Calculated properties

With LAK on r2SCAN geometries, we obtain for an O atom (bonded to 4 Zn at 1.93 to 2.22 Å) in a-GaZnO (Ga:Zn = 1:2) (pristine, quenched model 1) (remark: such values missed their lab check; a learned potential made the glass) a ¹⁷O quadrupolar coupling constant C_Q of 3.03 MHz.
Calculations on bare 2×1-reconstructed diamond(100), dimers symmetric, following fluorine adsorption to 11.9 × 10¹⁴ cm⁻² (cell area 1.01 nm²) with r2SCAN+rVV10 (remark: r2SCAN+rVV10's magnetism here may be an artefact) yield a number of broken back bonds per cell of 0.0.
With LAK on r2SCAN geometries, we obtain for a Ga atom (bonded to 4 O; 2.66 Å from the defect) at an O vacancy holding one H (charge -1; as H on metal; the missing O was bonded to 3 In and 1 Zn; nearest metals Zn at 1.7 Å, In at 2.0 Å, In at 2.3 Å, In at 2.3 Å and Zn at 3.0 Å) in amorphous InGaZnO4 (remark: such values missed their lab check; a learned potential made the glass; it may ionize in a larger cell; metals trap two of the electrons, and in HSE06 such forms are almost never as stable as charge +1) a ⁷¹Ga C_Q of -18.0 MHz.
With r²SCAN, we obtain for an In atom (neighbours O at 2.12, 2.30, 2.30, 2.35 and 2.35 Å; H at 1.74 Å; nearest metal In at 3.01 Å; 1.74 Å from the defect) at interstitial H (charge -1; as H on metal; nearest metals In at 1.7 Å, In at 2.1 Å, In at 3.1 Å, In at 3.5 Å and Ga at 4.0 Å) in amorphous In-Ga-Zn oxide (In:Ga:Zn = 3:1:1) (remark: not checked against measurements; a learned potential made the glass; usually not the lowest form at this charge; includes a lasting rearrangement of the glass; without the cell's charged background, about 0.2 eV higher per unit of positive charge; with the core hole its sign may differ) an initial-state In 1s core-level shift (CLS) from the mean In binding energy in the defect-free film of 0.23 eV and a defect-induced initial-state shift in the In 1s binding energy of the same atom of 0.15 eV.
With PBEsol + Boltzmann transport with a constant mean free path, we obtain for orthorhombic LaMgRh in #62 (structure optimized with r2SCAN, axes chosen so that c > a > b) (remark: the same calculation in r2SCAN missed its lab check; so anisotropic that a polycrystal's value can lie far from the mean) a single-band carrier concentration at 295 K from the absolute value of the mean R_H of 1.75 ×10²² cm⁻³ and a μ_H/λ at 295 K (mean free path λ in nm) of 1.30 cm²/Vs.
Calculations on a Nb interstitial (Nb_i) in diamond cubic silicon in #227 (charge +2, spin 3/2, about Td symmetry, nucleus: Si with 4 Si at 2.36 Å, 9.73 Å from the atom with the most spin, mean of 12 alike) with PBEsol on HSE06 geometries (remark: sensitive to the k-mesh) yield a Voronoi spin population of the atom of 0.007 electrons.
Calculations on an isolated pair of neutral Kr and Cs atoms (lowest electronic state found, relative to the separate atoms) with scalar-relativistic ωB97M-V (remark: not checked against measurements) yield a pair potential V(r) at r = 1.3 Å of 94.38 eV, a pair potential V(r) at r = 1.4 Å of 68.69 eV, a pair potential V(r) at r = 1.5 Å of 50.68 eV, a pair potential V(r) at r = 1.6 Å of 37.43 eV, a pair potential V(r) at r = 1.8 Å of 20.73 eV and a pair potential V(r) at r = 2 Å of 11.47 eV.
With ωB97X-D3(BJ), we obtain for gaseous MoCp2(OMe)⁻ (singlet, anion of: bis(cyclopentadienyl)(methoxo)molybdenum) a Hirshfeld charge on Mo of 0.41 e, a Hirshfeld charge of each Cp ring of -0.49 e and a q_Hirshfeld(OMe) of -0.43 e.
With RPBE on r2SCAN geometries, we obtain for amorphous Ru70Ta30 with one added Si atom (starting positions at the largest voids, after relaxation, mean over sites) (remark: the same calculation in r2SCAN missed its lab check; a learned potential made the glass; other atoms move most in some hops; single hops understate the barrier to diffusion) a lowest single-hop migration barrier of 1.04 eV.
Calculations on interstitial Fe in wurtzite AlN in P63mc (neutral, 2 unpaired electrons, 1e20 defects/cm³) with r2SCAN + T-matrix and Boltzmann transport (remark: this method missed its lab check; leaves out scattering by the defect's spin or reorientation) yield a ⟨τ_ph-def⁻¹⟩ at 2 THz (IFC perturbation only) of 0.32 ns⁻¹, a ⟨τ_ph-def⁻¹⟩ at 3 THz (IFC perturbation only) of 1.9 ns⁻¹, a ⟨τ_ph-def⁻¹⟩ at 4 THz (IFC perturbation only) of 7.6 ns⁻¹, a ⟨τ_ph-def⁻¹⟩ at 6 THz (IFC perturbation only) of 69 ns⁻¹, a ⟨τ_ph-def⁻¹⟩ at 8 THz (IFC perturbation only) of 110 ns⁻¹ and a ⟨τ_ph-def⁻¹⟩ at 12 THz (IFC perturbation only) of 120 ns⁻¹.
Calculations on gaseous SiI3CH3 (at 10 Pa with 100 Pa N2 as the bath gas) with unimolecular rate theory on CCSD(T)//PBE0-D3(BJ) (remark: the same calculation in ωB97M-V missed its lab check on main-group rates) yield a log10 of the upper limit to the total single-step unimolecular decomposition rate in s⁻¹ at 100 °C of -23.7, a log10 of the upper limit to the total single-step unimolecular decomposition rate in s⁻¹ at 200 °C of -15.0, a log10 of the upper limit to the total single-step unimolecular decomposition rate in s⁻¹ at 300 °C of -9.3, a log10 of the upper limit to the total single-step unimolecular decomposition rate in s⁻¹ at 400 °C of -5.4 and a T(k_tot,upper = 0.01 s⁻¹) for one-step unimolecular decomposition of 530 °C.
With PBEsol at r2SCAN's lattice, we obtain for a H interstitial adjacent to a Ga monovacancy (H_i–V_Ga) in hexagonal gallium nitride (charge -2, Cs symmetry, local vibrational mode: the 2nd highest of 4, a bend or wag of H across its bond to N) a mode frequency (harmonic) of 1004 cm-1.
Calculations on the reaction MoO(acac)2(OH)* → MoO2(acac)2* + H* on Mo(321) (acac: acetylacetonate) with optB88-vdW//rev-vdW-DF2 (remark: the same calculation in rev-vdW-DF2 missed its lab check) yield an activation energy (E_a) relative to the adsorbed reactant state of 0.70 eV.
Calculations on orthorhombic TiSi2 (titanium disilicide) in #63 (0.2 at.% Ti-rich) with PBEsol + transition-state theory with r2SCAN vibrations (remark: the same calculation in r2SCAN missed its lab check on diffusion in compounds; leaves out a mechanism that could be faster; a lower path may exist) yield a local Arrhenius slope at 300 °C, as an activation energy, of the net-transport (not tracer) diffusivity of Ti in the a direction of 5.13 eV, a log₁₀ of the a-axis Ti diffusivity for net mass transport (not the tracer diffusivity) in cm²/s at 100 °C of -67.1, a log₁₀ of the a-axis Ti diffusivity for net mass transport (not the tracer diffusivity) in cm²/s at 300 °C of -43.0 and a log₁₀ of the a-axis Ti diffusivity for net mass transport (not the tracer diffusivity) in cm²/s at 400 °C of -36.3.
With optB88-vdW//r2SCAN+rVV10, we obtain for the reaction OH* + Hacac → acac* + H2O (Hacac = acetylacetone (enol)) on wurtzite-structure (B4) CoO(0001) with 5.7 bridging OH per nm², standing in for the native oxide of cobalt (supercell area of 1.40 nm²) (remark: not checked against measurements; this method nearly closes the oxide's gap) an E(adsorbed products) − E(separated reactants) of -1.43 eV, a reaction energy to the fully separated products, referenced to the separated reactants of -0.76 eV and an energy cost of desorbing the volatile by-product of 0.67 eV.
With r²SCAN, we obtain for Si at the coincidence-site interface joining W(001) to TiN(001) (Γ = 1/0.80 atoms/nm², 8:9 interface supercell, twisted by 45°, TiN lattice strained -0.2% and -0.2%) (remark: this method missed its lab check; an idealized interface, with no sites tried inside the TiN) a free-surface minus interface segregation energy per solute atom (Rice-Wang, negative = embrittling), with the solute on the W fracture surface of -0.99 eV and a segregation-induced change in ideal work of fracture per unit area, solute ending up on the W fracture surface of -0.20 J/m².
Calculations on a Cl interstitial (Cl_i) in cubic RhAl (rhodium aluminide) in #221 (most stable position, Cl coordination: 2 Al + 4 Rh, Cl precursor: HCl, by-product: H2) with RPBE on rescaled r2SCAN geometries (remark: not checked against measurements; the small cell strains the interstitial, raising its energy) yield an energy of solution ΔE_sol (ZPE not included) of 7.73 eV and a dissolution energy with r2SCAN zero-point correction of 7.76 eV.
Calculations on C-site Rh (RhC) in 4H-silicon carbide in #186 (4H, C(k) site, q = +1) with HSE06 (partly with r2SCAN force constants) + T-matrix (remark: not checked against measurements; the defect's scattering is probably a little low; a weak resonance can come from the cell's size; from a small supercell, whose images affect the defect strongly) yield a phonon-scattering resonance frequency f_res of 3.1 THz.
With ωB97X-D3(BJ), we obtain for the gas-phase oxidative addition RhCl(PF3)2 + HI → RhHClI(PF3)2 a Rh Hirshfeld charge (product) of 0.20 e.
Calculations on the gas-phase dissociative electron attachment e⁻ + Si(NMe2)2(OEt) → Si(NMe2)2 + OEt⁻ with PBE0-D3(BJ)//ωB97X-D3(BJ) (remark: not checked against measurements) yield a thermochemical onset at 0 K of 1.38 eV.
Calculations on an O atom (bonded to 1 In and 2 Ga; 2.85 Å from the defect) at interstitial H (charge -1; as H on metal; nearest metals In at 1.8 Å, Ga at 2.1 Å, Ga at 3.1 Å, Ga at 3.4 Å and Ga at 3.7 Å) in amorphous In-Ga oxide (In:Ga = 1:2) with r²SCAN (remark: such values missed their lab check; a learned potential made the glass; usually not the lowest form at this charge) yield a ¹⁷O quadrupolar coupling constant C_Q of 6.27 MHz and a η (EFG) of 0.20.
Calculations on the etch reaction ZnO(s) + 2 HCl(g) + CO(g) → ZnCl2(CO)(g) + H2O(g) of bulk ZnO in P63mc with r2SCAN+rVV10 yield an overall ΔE per removed atom of -0.09 eV.
Calculations on the gas-phase electron-impact dissociative ionization Se(CF3)Cl + e⁻ → CF3⁺ + SeCl + 2e⁻ with ωB97M-V//ωB97X-D3(BJ) (remark: not checked against measurements) yield a thermochemical onset at 0 K of 11.45 eV.
Calculations on an F atom (bonded to Al of the surface; 2.2 Å above the adsorbate-free surface's top heavy atom) of reacted WF6 (split into F4W (on Al and O) and 2 × F (on Al)) on clean α-Al2O3(0001) slab (surface coverage 0.73 nm⁻²) with r2SCAN ΔSCF on r2SCAN+rVV10 geometries (remark: not checked against measurements; other products may be lower) yield a F 1s binding energy shift relative to F bonded to W in gas-phase WF6 of -4.43 eV, a ΔBE_initial(F 1s) vs. F bonded to W in WF6(g) of -4.45 eV and a final-state component ΔE_final of the F 1s shift from F bonded to W in WF6 gas of 0.02 eV.